Calculated properties

| Formula | Space group | Case | Method | Remark | Result |
|---|---|---|---|---|---|
| the reaction RhCl(PF3)* → RhCl* + PF3* on Rh(111) precovered with 6.0 Cl per nm² | - | 1.01 nm² cell | r2SCAN+rVV10//rev-vdW-DF2 | this method puts whole depositions too far uphill; the layer rearranges into a higher form than its reference, and a lower one may exist; an adsorbed state may be short-lived; the slab's lower magnetic state isn't used | ΔE_rxn (species adsorbed separately) -0.18 eV |
| rutile (titanium dioxide) | - | Ga substitutional on Ti, charge 0, spin 1/2, about C1 symmetry, nucleus: O with 3 Ti at 1.92 to 2.01 Å, 2.74 Å from the atom with the most spin, mean of 2 alike | DD-PBE0 on HSE06 geometries | - | ¹⁷O Fermi contact term -2.83 MHz; ¹⁷O axial hyperfine parameter b with A∥ = a + 2b -4.35 MHz; eQV_zz/h at the ¹⁷O nucleus 1.44 MHz; atomic spin population (Voronoi partitioning) 0.024 electrons |
| Si(100)-2×1 saturated with one NH2 and one H per dimer (NH2 groups aligned on one side of the row) | - | gain peak (mostly the antisymmetric deformation of CH3 bonded to Si) in the infrared difference spectrum (after less before, reacting groups only, field normal to the surface, 20 cm-1 line width) of the step N-H* + SiMe3(NMe2) → N-SiMe3* + HNMe2, 1.2 nm² surface cell | r2SCAN+rVV10 | the product may have lower forms | ν̃_harm 1448 cm^-1 |
| the reaction BC* → B* + C* on Si-terminated CoSi2(111) | - | - | harmonic transition-state theory on r2SCAN+rVV10//rev-vdW-DF2 | the same calculation in rev-vdW-DF2 missed its lab check on barriers; the surface itself rearranges | log₁₀(k_−1/s⁻¹), reverse step, per site with θ = 1 for each reacting adsorbate, T = 300 °C 6.0 |
| hexagonal gallium nitride | - | Zr substitutional on Ga, charge +1, atom: N with 3 Ga at 1.97 Å and 1 Zr at 2.06 Å, 2.1 Å from the defect | PBEsol ΔSCF on r2SCAN geometries | such values missed their lab check | N 1s core-level binding energy shift from the defect-free crystal 0.36 eV |
| one Ti atom on free-standing monolayer 1T-PtSe2 with one Se vacancy in the upper face | - | - | rev-vdW-DF2 on r2SCAN+rVV10 geometries | the same calculation in r2SCAN+rVV10 missed its lab check | ETS − E_free atom for penetration through the sheet -3.60 eV |
| the reaction CH3C(O)NCH* + O* → CH3C(O)NC* + OH* on Cu(111) | - | - | rev-vdW-DF2 | not checked against measurements | ΔE_rxn (species adsorbed separately) -0.52 eV |
| gaseous SiF2BrI | - | name: bromodifluoroiodosilane | B2GP-PLYP-D3(BJ)//ωB97X-D3(BJ) | - | vertical IP 10.37 eV; adiabatic ionisation energy 10.11 eV |
| single Mo adatom on Mo(110) with a 3:1 Mo:Au mixed surface layer | - | - | r2SCAN+rVV10 | the adatom is metastable, as it's lower once it enters or rearranges the surface; the added element's arrangement is assumed | nearest Mo neighbor distance at the minimum-energy binding site 2.36 angstrom; height h at the preferred adsorption site, above the top atom of the clean surface 1.41 angstrom; Bader charge q in the most favorable site 0.08 e; Hirshfeld spin moment (absolute value) of the adsorbed atom at its global-minimum adsorption site 0.00 μB |
| amorphous In-Ga-Zn-O (In:Ga:Zn = 1:3:6) | - | Ga atom (bonded to 4 O at 1.80 to 1.87 Å) (the 2nd highest in coupling of 4 such), quenched, defect-free, sample ID 3 | HSE06 on r2SCAN geometries | such values missed their lab check; a learned potential made the glass | nuclear quadrupole coupling constant C_Q of ⁷¹Ga 19.3 MHz |
| intermediate in the aqueous cleavage of the Si-O bond of Si(OSiH3)2(CH3)-OSiH3 (a cluster model of a low-k organosilicate) by HF2⁻ | - | 3 further explicit waters, etchant at 1 mol/L, associative path; at this point: adduct | ωB97M-V/SMD//B3LYP-D4 | - | Wiberg bond index (WBI) for the Si-O bond to the departing group 0.45; central Si atomic charge (IAO) 1.79 e; IAO atomic charge on the departing O atom -0.96 e; Si-F Wiberg bond order (new bond) 0.43 |
| (0001)-oriented wurtzite-type AlN between Co(0001) electrodes at zero bias | - | 8 cation planes thick, hcp Co strained to fit the film, abrupt single-domain model, at the interface that the polarization points away from | r2SCAN+rVV10 | not checked against measurements; an electrode reconstructed | number of contacts from film N to electrode Co, normalized by interface area 20.6 per nm²; shortest N(film)–Co(electrode) distance 2.01 angstrom; ⟨d⟩ of N(film)–Co(electrode) contacts 2.19 angstrom; number of contacts from film Al to electrode Co, normalized by interface area 20.6 per nm²; shortest Al(film)–Co(electrode) distance 2.67 angstrom; ⟨d⟩ of Al(film)–Co(electrode) contacts 2.77 angstrom |
| gaseous TaHCl | - | name: chlorohydridotantalum | ωB97X-D3(BJ) | a ground state's spin is unsure | harmonic vibrational wavenumber (mode 1 of 3, in increasing order) 334 cm^-1; harmonic vibrational wavenumber (mode 2 of 3, in increasing order) 403 cm^-1; harmonic vibrational wavenumber (mode 3 of 3, in increasing order) 1790 cm^-1 |
| an extra Al atom in amorphous TeO2 | - | charge +1, mean over cells' lowest sites | r2SCAN meta-GGA | this method missed its lab check; a learned potential made the glass | separation of the aluminum atom from its closest neighbor 1.75 angstrom |
| L12 LuAl3 | - | r2SCAN-optimized geometry | r2SCAN with spin–orbit coupling + Boltzmann transport with a constant mean free path | the same calculation in r2SCAN missed its lab check | ordinary Hall coefficient R0 in the weak-field limit at 295 K (negative for electron-like carriers) -0.680 ×10⁻¹⁰ m³/C |
| the reaction CH3NCH2* → CH3NCH* + H* on Si-terminated C49-TiSi2(021) (axes a < c < b) | - | - | rev-vdW-DF2 | - | stretched C-H bond length in the TS geometry (bond breaking) 1.59 angstrom; magnitude of the imaginary vibrational wavenumber at the saddle point, slab kept rigid 915 cm^-1; total net Bader charge of the adsorbed species in the TS geometry -1.69 e; ZPE(TS) − ZPE(reactant state) -0.18 eV |
| surface reaction cyclo[CH(CH3)CH2CH2CH2CH2](ads) → cyclo[C(CH3)CH2CH2CH2CH2](ads) + H(ads) on Al3Sc(111) with mixed Al/Sc termination | - | - | RPBE//rev-vdW-DF2 | - | transition-state energy referenced to the vapor-phase reactant 1.79 eV |
| amorphous MoO3 with 4.1 OH per nm² (a model of molybdenum's native oxide) | - | acetic acid adsorbed, 1.46 nm² cell | rev-vdW-DF2//r2SCAN+rVV10 | not checked against measurements; one patch of a glass that a learned potential made | molecular adsorption energy, E(surface + molecule) − E(surface) − E(molecule) -1.04 eV |
| combined attack of HF(aq) and H3O⁺(aq) that cleaves the Si–N bond in silicon nitride modeled as the cluster Si(NHSiH3)F2-NHSiH3 | - | explicit solvation by 3 extra waters, 1 molar etchant in preassociated form, associative channel | ωB97M-V/SMD//B3LYP-D4 | this method missed its lab check; a structure keeps a stray imaginary mode | relative Gibbs energy of TS1 (Si-F bond forming and H transfer, 25 °C, separated reactants taken as zero) 40.6 kJ/mol |
| bare W(110) surface | - | reaction HfCl4 → HfCl3* + Cl* at a full inhibitor layer of butyltrihydroxysilane (bound by Si(nBu)(OH)3 → SiC4H11O3* + ½ H2; 5.4 per nm²), less one molecule per cell,, surface cell area 1.48 nm², p = 10 Pa | transition-state theory on optB88-vdW//r2SCAN+rVV10 | not checked against measurements; from a constrained structure, not a true saddle; the final products' energy is unknown; the inhibitors move aside, over an unknown barrier; the reference layer relaxed to a lower form; the top may be a constrained point on the way into the layer; with estimated vibrations | log10(net TOF / s⁻¹) at 150 °C, without competing reactions -25.0; log10(net TOF / s⁻¹) at 250 °C, without competing reactions -20.4; log10(net TOF / s⁻¹) at 350 °C, without competing reactions -17.3 |
| amorphous SiO2 surface with an OH density of 4.1 nm⁻² | - | reaction O-H* + Hf(OiPr)4 → O-Hf(OiPr)3* + iPrOH (Hf(OiPr)4 = tetraisopropoxohafnium) at a full inhibitor layer of acetic acid (bound by AcOH + OH* → C2H3O2* + H2O; 3.4 per nm²), surface cell area 1.45 nm² | optB88-vdW//r2SCAN+rVV10 | not checked against measurements; one patch of a glass that a learned potential made; the separated products may be too high; the slab has a lower form | E(separated products) − E(separated reactants) -0.89 eV |
| free-standing (011) slab of polar orthorhombic (Pca21) Hf0.5Zr0.5O2 with 8 cation layers | - | polarization along the c axis, alternating Hf/Zr layers, per 37 Å² surface cell: 2 adsorbed H2O per side, 1 H⁺ moved from the positive to the negative side | LDA on r2SCAN+rVV10 geometries | not checked against measurements; sensitive to the arrangement of H | electron potential energy in vacuum outside the positive polar surface minus that outside the negative one 1.20 eV |
| Ge(111), with one H on each top Ge atom | - | etch step (*Ge)3GeF + HF(g) + H2O(g) → (*Ge)2GeF2 + *GeH + H2O(g) (HF breaking the Ge-Ge back bond, with H2O as the proton's relay), 1.25 nm² cell | RPBE//r2SCAN+rVV10 | not checked against measurements | co-adsorption energy of the two reactant molecules (negative if bound) -0.44 eV; net energy change from isolated reactants to isolated products 0.75 eV; reaction energy from separated reactants to adsorbed products 0.72 eV; desorption energy E_des of the volatile product 0.04 eV |
| gas-phase InCl3 + Al(CH3)3 ligand-exchange product complex before dissociation into In(CH3)Cl2 and Al(CH3)2Cl | - | 2S+1 = 1 | PBE0-D3(BJ)//ωB97X-D3(BJ) | not checked against measurements | relative enthalpy at 298 K (vs. separated reactants) -197.4 kJ/mol |
| InGaZnO4:Nb (R3m, 25% substitution on the Ga site, [Nb] = 3.1×10²¹ cm⁻³) | - | non-SOC calculation, crystal with distinct Ga and Zn layers, ordered array of charge-neutral dopants, local symmetry Cs, undoped lattice constants from r2SCAN | HSE06 on r2SCAN geometries | not checked against measurements; another form is close in energy, and other methods may prefer it | shift of the valence band maximum on doping, referenced to the host atomic cores -0.125 eV; Bloch character retained by the valence band edge 93 %; percentage contribution of niobium to the valence band maximum (VBM) 0.8 %; exchange splitting of the valence band maximum (minority minus majority spin) 0.035 eV; host-core-aligned shift of the conduction band minimum (CBM) with doping -0.181 eV; Bloch spectral weight of the CB edge 89 % |
| the reaction HCN* → CN* + H* on Ni(111) | - | - | r2SCAN+rVV10//rev-vdW-DF2 | the same calculation in rev-vdW-DF2 missed its lab check | intrinsic activation energy of the surface step, from the adsorbed reactant 1.04 eV; transition-state energy referenced to the vapor-phase reactant -0.88 eV |
| CH2C adsorbed on Si-terminated hexagonal MoSi2(10-11) | - | - | r2SCAN+rVV10//rev-vdW-DF2 | the same calculation in rev-vdW-DF2 missed its lab check | formation energy relative to CH4(g) and H2(g) 2.15 eV |
| Pca2₁ HfO2 with 6.25% Y on cation sites, compensated by vacancies on 1.56% of O sites | - | (001) film, +3% biaxial strain, one Hf30Y2O63 SQS | r2SCAN+rVV10 | not checked against measurements | a 5.402 angstrom; b-axis lattice constant 5.185 angstrom; unit-cell dimension along the c axis 4.992 angstrom |
| rhombohedral lanthanum aluminate | R-3c | H in an interstitial position, q = -1 | r2SCAN meta-GGA | such values missed their lab check | initial-state O 1s BE shift vs. the perfect crystal (avg. of 4 atoms, 2.1 Å from defect center) -0.23 eV; initial-state O 1s BE shift vs. the perfect crystal (avg. of 2 atoms, 3.2 Å from defect center) -0.14 eV; initial-state O 1s BE shift vs. the perfect crystal (avg. of 3 atoms, 3.3 Å from defect center) -0.11 eV |
| Si0.5Ge0.5(100)-(2×1), with one H on each dimer atom | - | adsorbed product of the step Si-H* + Zr(NMe2)4 → Si-Zr(NMe2)3* + HNMe2, coverage 0.82 per nm² | r2SCAN on r2SCAN+rVV10 geometries | one random arrangement of the alloy; the product may have lower forms | adsorption-induced vacuum level shift ΔE_vac (relative to the surface without adsorbate) -0.94 eV |
| bare AlN(10-10) | - | surface N atom (bonded to 3 Al, and to Si of the adsorbate; 0.2 Å above the adsorbate-free surface's top heavy atom) beside reacted SiCl4 (split into Cl3Si (on Al and N) and Cl (on Al)), coverage 1.08 per nm² | PBEsol ΔSCF on r2SCAN+rVV10 geometries | its lab check passed, but had no case like this; other products may be lower | nitrogen 1s ionisation energy referred to the adsorbate-free surface's vacuum level after calibration against a single measured line 402.77 eV; ΔBE(N 1s) vs. the substrate peak 1.41 eV |
| Cl substituting for Ni at the coincidence interface of NiAl(110) with Si-terminated 3C-SiC(111) | - | one solute atom per 1.16 nm², matched at 10:14 surface cells, rotated by 10.9°, SiC strained by 1.4% and -0.6% | RPBE | the same calculation in r2SCAN missed its lab check; an idealized interface, with no sites tried inside the SiC; includes a transfer of charge that parted faces wouldn't have | Rice-Wang strengthening energy per solute atom (positive = strengthening, negative = embrittling), solute remaining on the SiC surface -3.07 eV |